Calculated properties

## YCuTe2 in P3m1
r²SCAN+rVV10 results
hydrogenic donor ionization energy ED: 35.3 meV
hydrogenic donor radius: 12.0 Å
static dielectric constant for point-charge screening: 16.5

## MgCd₂Se₂S in Cmc2₁
r²SCAN+rVV10 results
hydrogenic donor ionization energy ED: 37.5 meV
hydrogenic donor radius: 23.1 Å
static dielectric constant for point-charge screening: 8.3

## HgAl₂SiAs₄ in I-4
r²SCAN+rVV10 results
hydrogenic donor ionization energy ED: 8.5 meV
hydrogenic donor radius: 62.5 Å
static dielectric constant for point-charge screening: 13.5

## PbSiC2 in I-42d
r2SCAN results
hydrogenic donor ionization energy ED: 24.1 meV
hydrogenic donor radius: 18.2 Å
static dielectric constant for point-charge screening: 15.9

## BaNb₂WO₆ in P-62m
r2SCAN results
hydrogenic donor ionization energy ED: 199.7 meV
hydrogenic donor radius: 3.6 Å
static dielectric constant for point-charge screening: 10.6

## alpha′-Ga₂S₃ in Cc
r2SCAN results
hydrogenic donor ionization energy ED: 51.1 meV
hydrogenic donor radius: 15.6 Å
static dielectric constant for point-charge screening: 9.0

## ordered Cs₀.₅Li₀.₅I in Cmc2₁
r²SCAN+rVV10 results
hydrogenic donor ionization energy ED: 143.37 meV
hydrogenic donor radius: 8.5 Å
static dielectric constant for point-charge screening: 6.5

## Zn4GaAlAs2Se4 in P2
r2SCAN results
hydrogenic donor ionization energy ED: 15.9 meV
hydrogenic donor radius: 42.7 Å
static dielectric constant for point-charge screening: 10.6

## GaSi3C3N in Pm
r2SCAN results
hydrogenic donor ionization energy ED: 62.0 meV
hydrogenic donor radius: 11.4 Å
static dielectric constant for point-charge screening: 10.2

## BaHfSe₃ in Pnma
r²SCAN+rVV10 results
hydrogenic donor ionization energy ED: 1.8 meV
hydrogenic donor radius: 75.5 Å
static dielectric constant for point-charge screening: 54.6

## In₈Ga₃N₁₁ in P2₁
r2SCAN results
hydrogenic donor ionization energy ED: 5.6 meV
hydrogenic donor radius: 100.3 Å
static dielectric constant for point-charge screening: 12.8

## CaMgS2 in R-3m
r2SCAN results
hydrogenic donor ionization energy ED: 57.1 meV
hydrogenic donor radius: 9.8 Å
static dielectric constant for point-charge screening: 12.7